formula	case	method	remark	Hf 4f7/2 binding energy (referenced to the vacuum level of the adsorbate-free surface, calibrated to one measured line) [eV]
OH-terminated m-HfO<sub>2</sub>(-111) (terminal OH: 2.3 nm⁻², bridging OH: 2.3 nm⁻²)	surface Hf atom (bonded to 6 O, and to N of the adsorbate; 1.5 Å below the adsorbate-free surface's top heavy atom) beside intact adsorbed HNEt2, adsorbed at an areal density of 0.76/nm²	HSE06 ΔSCF on r²SCAN+rVV10 geometries	its lab check passed, but had no case like this; its calibration, in a metal, may not carry over; less sure for a transition metal in a compound	21.49